{"compound": "GaAuZr", "system": "slab model of the (11-20) surface, about 9 Å thick, with Ag for the outermost Au", "method": "PBEsol", "electronic density of states near the Fermi level (within about 0.2 eV) [states/eV per atom]": 0.950}
{"compound": "orthorhombic MoW₆Ta₅(001)", "space_group": "Immm, #71", "system": "20.3 Å film", "method": "PBEsol", "electronic density of states near the Fermi level (within about 0.2 eV) [states/eV per atom]": 0.646}
{"compound": "tetragonal Zn₅Ag₂Ni(100)", "space_group": "I4/mmm, #139", "system": "10.0 Å film", "method": "r2SCAN", "electronic density of states near the Fermi level (within about 0.2 eV) [states/eV per atom]": 0.274}
{"compound": "orthorhombic AlAu₄Pd", "space_group": "Amm2, #38", "method": "N12", "electronic density of states near the Fermi level (within about 0.2 eV) [states/eV per atom]": 0.343}